Calculated properties

* TiReSi (space group P-62m, No. 189): G₀W₀@r2SCAN G0W0 electron lifetime at 2 eV 11.3 fs, inelastic mean free path of electrons at 2 eV from one-shot GW 2.0 nm, inelastic mean free path of electrons at 5 eV from one-shot GW 0.6 nm, quasihole lifetime at 2 eV from one-shot GW 8.7 fs, G0W0 hole inelastic mean free path at 2 eV 1.8 nm
* MoRe3 (space group Fm-3m): G₀W₀@r2SCAN G0W0 electron lifetime at 2 eV 4.3 fs, inelastic mean free path of electrons at 2 eV from one-shot GW 1.5 nm, inelastic mean free path of electrons at 5 eV from one-shot GW 1.9 nm, quasihole lifetime at 2 eV from one-shot GW 11.0 fs, G0W0 hole inelastic mean free path at 2 eV 9.3 nm
* Nb₃Te₂ (space group I4/mmm, No. 139): G₀W₀@r2SCAN G0W0 electron lifetime at 2 eV 6.8 fs, inelastic mean free path of electrons at 2 eV from one-shot GW 2.01 nm, inelastic mean free path of electrons at 5 eV from one-shot GW 0.7 nm, quasihole lifetime at 2 eV from one-shot GW 6.6 fs, G0W0 hole inelastic mean free path at 2 eV 1.9 nm
* 1T-TiTe₂: G₀W₀@r2SCAN G0W0 electron lifetime at 2 eV 3.1 fs, inelastic mean free path of electrons at 2 eV from one-shot GW 0.8 nm, inelastic mean free path of electrons at 5 eV from one-shot GW 1.73 nm, quasihole lifetime at 2 eV from one-shot GW 7.0 fs, G0W0 hole inelastic mean free path at 2 eV 3.0 nm
* Sc2Si (space group Pnma): G₀W₀@r2SCAN G0W0 electron lifetime at 2 eV 3.6 fs, inelastic mean free path of electrons at 2 eV from one-shot GW 0.6 nm, inelastic mean free path of electrons at 5 eV from one-shot GW 0.2 nm, quasihole lifetime at 2 eV from one-shot GW 6.0 fs, G0W0 hole inelastic mean free path at 2 eV 1.2 nm
* LaZrIr (space group P4/nmm, No. 129): G₀W₀@r2SCAN G0W0 electron lifetime at 2 eV 8.3 fs, inelastic mean free path of electrons at 2 eV from one-shot GW 1.1 nm, inelastic mean free path of electrons at 5 eV from one-shot GW 0.3 nm, quasihole lifetime at 2 eV from one-shot GW 6.0 fs, G0W0 hole inelastic mean free path at 2 eV 1.31 nm
* Ta₄SeS (space group P4mm, No. 99): G₀W₀@r2SCAN G0W0 electron lifetime at 2 eV 6.1 fs, inelastic mean free path of electrons at 2 eV from one-shot GW 3.4 nm, inelastic mean free path of electrons at 5 eV from one-shot GW 0.6 nm, quasihole lifetime at 2 eV from one-shot GW 7.6 fs, G0W0 hole inelastic mean free path at 2 eV 1.8 nm
* Nb3C (space group P6322): G₀W₀@r2SCAN G0W0 electron lifetime at 2 eV 5.8 fs, inelastic mean free path of electrons at 2 eV from one-shot GW 2.0 nm, inelastic mean free path of electrons at 5 eV from one-shot GW 0.5 nm, quasihole lifetime at 2 eV from one-shot GW 4.6 fs, G0W0 hole inelastic mean free path at 2 eV 0.9 nm
* Ni₂Ir (space group Immm, No. 71): G₀W₀@r2SCAN G0W0 electron lifetime at 2 eV 3.7 fs, inelastic mean free path of electrons at 2 eV from one-shot GW 3.7 nm, inelastic mean free path of electrons at 5 eV from one-shot GW 2.0 nm, quasihole lifetime at 2 eV from one-shot GW 2.2 fs, G0W0 hole inelastic mean free path at 2 eV 0.5 nm
* Co₃Ge₂Si (space group P1, No. 1): G₀W₀@r2SCAN G0W0 electron lifetime at 2 eV 6.5 fs, inelastic mean free path of electrons at 2 eV from one-shot GW 2.1 nm, inelastic mean free path of electrons at 5 eV from one-shot GW 1.8 nm, quasihole lifetime at 2 eV from one-shot GW 2.8 fs, G0W0 hole inelastic mean free path at 2 eV 0.38 nm
* Hf₂ZrN (space group Immm, No. 71): G₀W₀@r2SCAN G0W0 electron lifetime at 2 eV 4.8 fs, inelastic mean free path of electrons at 2 eV from one-shot GW 1.9 nm, inelastic mean free path of electrons at 5 eV from one-shot GW 0.5 nm, quasihole lifetime at 2 eV from one-shot GW 2.8 fs, G0W0 hole inelastic mean free path at 2 eV 0.98 nm
* In3Se2 (space group R-3m), start: r²SCAN: G₀W₀@r2SCAN G0W0 electron lifetime at 2 eV 6.4 fs, inelastic mean free path of electrons at 2 eV from one-shot GW 3.2 nm, quasihole lifetime at 2 eV from one-shot GW 5.5 fs, G0W0 hole inelastic mean free path at 2 eV 2.6 nm, inelastic mean free path of electrons at 5 eV from one-shot GW 1.4 nm
* Ti₄Re₃Al (space group Pmmm, No. 47): G₀W₀@r2SCAN G0W0 electron lifetime at 2 eV 12.1 fs, inelastic mean free path of electrons at 2 eV from one-shot GW 3.5 nm, inelastic mean free path of electrons at 5 eV from one-shot GW 0.7 nm, quasihole lifetime at 2 eV from one-shot GW 4.4 fs, G0W0 hole inelastic mean free path at 2 eV 0.96 nm
* CaCuGe (space group P-6m2, No. 187): G₀W₀@r2SCAN G0W0 electron lifetime at 2 eV 6.6 fs, inelastic mean free path of electrons at 2 eV from one-shot GW 4.0 nm, inelastic mean free path of electrons at 5 eV from one-shot GW 1.0 nm, quasihole lifetime at 2 eV from one-shot GW 3.7 fs, G0W0 hole inelastic mean free path at 2 eV 2.2 nm
* Pb4As3 (space group R-3m): G₀W₀@r2SCAN G0W0 electron lifetime at 2 eV 14.5 fs, inelastic mean free path of electrons at 2 eV from one-shot GW 14.3 nm, inelastic mean free path of electrons at 5 eV from one-shot GW 2.1 nm, quasihole lifetime at 2 eV from one-shot GW 4.2 fs, G0W0 hole inelastic mean free path at 2 eV 2.66 nm
* MgTi₄N₅ (space group I4/m, No. 87), start: r²SCAN: G₀W₀@r2SCAN G0W0 electron lifetime at 2 eV 2.94 fs, inelastic mean free path of electrons at 2 eV from one-shot GW 0.5 nm, quasihole lifetime at 2 eV from one-shot GW 6.9 fs, G0W0 hole inelastic mean free path at 2 eV 3.3 nm, inelastic mean free path of electrons at 5 eV from one-shot GW 0.3 nm
* V₄GaC₃ (space group P6₃/mmc, No. 194): G₀W₀@r2SCAN G0W0 electron lifetime at 2 eV 3.2 fs, inelastic mean free path of electrons at 2 eV from one-shot GW 0.6 nm, inelastic mean free path of electrons at 5 eV from one-shot GW 0.4 nm, quasihole lifetime at 2 eV from one-shot GW 8.4 fs, G0W0 hole inelastic mean free path at 2 eV 2.55 nm
* BaPt2Al (space group Pmmn): G₀W₀@r2SCAN G0W0 electron lifetime at 2 eV 6.9 fs, inelastic mean free path of electrons at 2 eV from one-shot GW 3.0 nm, inelastic mean free path of electrons at 5 eV from one-shot GW 0.8 nm, quasihole lifetime at 2 eV from one-shot GW 10.4 fs, G0W0 hole inelastic mean free path at 2 eV 1.7 nm
* Ca₄In₂N (space group I4₁/amd, No. 141): G₀W₀@r2SCAN G0W0 electron lifetime at 2 eV 8.4 fs, inelastic mean free path of electrons at 2 eV from one-shot GW 2.2 nm, inelastic mean free path of electrons at 5 eV from one-shot GW 0.3 nm, quasihole lifetime at 2 eV from one-shot GW 5.6 fs, G0W0 hole inelastic mean free path at 2 eV 1.3 nm
* D022 VAl3 (space group I4/mmm): G₀W₀@r2SCAN G0W0 electron lifetime at 2 eV 7.5 fs, inelastic mean free path of electrons at 2 eV from one-shot GW 3.0 nm, inelastic mean free path of electrons at 5 eV from one-shot GW 1.6 nm, quasihole lifetime at 2 eV from one-shot GW 6.9 fs, G0W0 hole inelastic mean free path at 2 eV 4.2 nm
* TiW3 (space group Immm): G₀W₀@r2SCAN G0W0 electron lifetime at 2 eV 11.9 fs, inelastic mean free path of electrons at 2 eV from one-shot GW 7.5 nm, inelastic mean free path of electrons at 5 eV from one-shot GW 1.1 nm, quasihole lifetime at 2 eV from one-shot GW 5.8 fs, G0W0 hole inelastic mean free path at 2 eV 1.8 nm
* Ti₄Cd₃ (space group I4/mmm, No. 139): G₀W₀@r2SCAN G0W0 electron lifetime at 2 eV 3.7 fs, inelastic mean free path of electrons at 2 eV from one-shot GW 1.0 nm, inelastic mean free path of electrons at 5 eV from one-shot GW 0.7 nm, quasihole lifetime at 2 eV from one-shot GW 3.7 fs, G0W0 hole inelastic mean free path at 2 eV 1.4 nm
* LaZrRh (space group P4/nmm): G₀W₀@r2SCAN G0W0 electron lifetime at 2 eV 8.2 fs, inelastic mean free path of electrons at 2 eV from one-shot GW 1.0 nm, inelastic mean free path of electrons at 5 eV from one-shot GW 0.3 nm, quasihole lifetime at 2 eV from one-shot GW 7.3 fs, G0W0 hole inelastic mean free path at 2 eV 1.44 nm
* AgSnTe₂ (space group P4/mmm, No. 123): G₀W₀@r2SCAN G0W0 electron lifetime at 2 eV 12.0 fs, inelastic mean free path of electrons at 2 eV from one-shot GW 15.0 nm, inelastic mean free path of electrons at 5 eV from one-shot GW 2.7 nm, quasihole lifetime at 2 eV from one-shot GW 4.0 fs, G0W0 hole inelastic mean free path at 2 eV 3.3 nm